Simulation summary

Q: What does binary-encounter-Bethe (BEB) theory on Hartree-Fock orbitals with an ωB97M-V threshold give for gaseous ZnMe2(NMe3) (name: dimethyl(trimethylamine)zinc) (remark: not checked against measurements)?
A: The peak value of the total electron ionisation cross-section Q_ion is 19.3 Å² and the electron energy at the ionization cross section maximum is 78 eV.

Q: What does binary-encounter-Bethe (BEB) theory on Hartree-Fock orbitals with an ωB97M-V threshold give for gaseous ZrCpF (name: (cyclopentadienyl)fluorozirconium) (remark: not checked against measurements; Hartree-Fock's electronic state may differ from DFT's)?
A: The peak value of the total electron ionisation cross-section Q_ion is 16.2 Å² and the electron energy at the ionization cross section maximum is 74 eV.

Q: What does binary-encounter-Bethe (BEB) theory on Hartree-Fock orbitals with an ωB97M-V threshold give for gaseous Ru(allyl) (name: (allyl)ruthenium) (remark: not checked against measurements; Hartree-Fock's electronic state may differ from DFT's)?
A: The peak value of the total electron ionisation cross-section Q_ion is 14.9 Å² and the electron energy at the ionization cross section maximum is 70 eV.

Q: What does binary-encounter-Bethe (BEB) theory on Hartree-Fock orbitals with an ωB97M-V threshold give for gaseous MoOF (name: fluorooxomolybdenum) (remark: not checked against measurements; Hartree-Fock's electronic state may differ from DFT's)?
A: The peak value of the total electron ionisation cross-section Q_ion is 6.47 Å² and the electron energy at the ionization cross section maximum is 94 eV.

Task: estimate the binary-encounter-Bethe (BEB) theory on Hartree-Fock orbitals with an ωB97M-V threshold result for gaseous PtCl (name: platinum monochloride) (remark: not checked against measurements; Hartree-Fock's electronic state may differ from DFT's).
Answer: peak value of the total electron ionisation cross-section Q_ion 10.0 Å² and electron energy at the ionization cross section maximum 69 eV

Task: estimate the binary-encounter-Bethe (BEB) theory on Hartree-Fock orbitals with an ωB97M-V threshold result for gaseous Cr(OH) (name: hydroxochromium) (remark: not checked against measurements; Hartree-Fock's electronic state may differ from DFT's).
Answer: peak value of the total electron ionisation cross-section Q_ion 5.60 Å² and electron energy at the ionization cross section maximum 80 eV

Q: What does binary-encounter-Bethe (BEB) theory on Hartree-Fock orbitals with an ωB97M-V threshold give for gaseous TiCl(NH2) (name: amidochlorotitanium) (remark: not checked against measurements; Hartree-Fock's electronic state may differ from DFT's)?
A: The peak value of the total electron ionisation cross-section Q_ion is 9.65 Å² and the electron energy at the ionization cross section maximum is 73 eV.

Task: estimate the binary-encounter-Bethe (BEB) theory on Hartree-Fock orbitals with an ωB97M-V threshold result for gaseous SiH3Ph (name: phenylsilane) (remark: not checked against measurements).
Answer: peak value of the total electron ionisation cross-section Q_ion 16.5 Å² and electron energy at the ionization cross section maximum 70 eV

Task: estimate the binary-encounter-Bethe (BEB) theory on Hartree-Fock orbitals with an ωB97M-V threshold result for gaseous W(PF3) (name: (trifluorophosphine)tungsten) (remark: not checked against measurements; its ionization threshold is unsure; Hartree-Fock's electronic state may differ from DFT's; a ground state's spin is unsure).
Answer: peak value of the total electron ionisation cross-section Q_ion 11.2 Å² and electron energy at the ionization cross section maximum 82 eV

Task: estimate the binary-encounter-Bethe (BEB) theory on Hartree-Fock orbitals with an ωB97M-V threshold result for gaseous HfHF3 (name: trifluorohydridohafnium) (remark: not checked against measurements; Hartree-Fock's electronic state may differ from DFT's).
Answer: peak value of the total electron ionisation cross-section Q_ion 6.45 Å² and electron energy at the ionization cross section maximum 110 eV

Task: estimate the binary-encounter-Bethe (BEB) theory on Hartree-Fock orbitals with an ωB97M-V threshold result for gaseous LaO(OH) (name: hydroxooxolanthanum) (remark: not checked against measurements; Hartree-Fock's electronic state may differ from DFT's).
Answer: peak value of the total electron ionisation cross-section Q_ion 9.48 Å² and electron energy at the ionization cross section maximum 80 eV

Task: estimate the binary-encounter-Bethe (BEB) theory on Hartree-Fock orbitals with an ωB97M-V threshold result for gaseous AlBr3(thf) (name: tribromo(tetrahydrofuran)aluminium) (remark: not checked against measurements).
Answer: peak value of the total electron ionisation cross-section Q_ion 24.7 Å² and electron energy at the ionization cross section maximum 69 eV

Q: What does binary-encounter-Bethe (BEB) theory on Hartree-Fock orbitals with an ωB97M-V threshold give for gaseous AlH2Ph (name: dihydrido(phenyl)aluminium) (remark: not checked against measurements)?
A: The peak value of the total electron ionisation cross-section Q_ion is 16.3 Å² and the electron energy at the ionization cross section maximum is 69 eV.

Q: What does binary-encounter-Bethe (BEB) theory on Hartree-Fock orbitals with an ωB97M-V threshold give for gaseous SiCl2(C2H4) (name: dichloro(ethylene)silicon) (remark: not checked against measurements)?
A: The peak value of the total electron ionisation cross-section Q_ion is 13.9 Å² and the electron energy at the ionization cross section maximum is 71 eV.

Q: What does binary-encounter-Bethe (BEB) theory on Hartree-Fock orbitals with an ωB97M-V threshold give for gaseous CoBr (name: cobalt monobromide) (remark: not checked against measurements; its ionization threshold is unsure; Hartree-Fock's electronic state may differ from DFT's)?
A: The peak value of the total electron ionisation cross-section Q_ion is 7.52 Å² and the electron energy at the ionization cross section maximum is 62 eV.

Task: estimate the binary-encounter-Bethe (BEB) theory on Hartree-Fock orbitals with an ωB97M-V threshold result for gaseous SiH3(OMe) (name: methoxysilane) (remark: not checked against measurements).
Answer: peak value of the total electron ionisation cross-section Q_ion 8.19 Å² and electron energy at the ionization cross section maximum 77 eV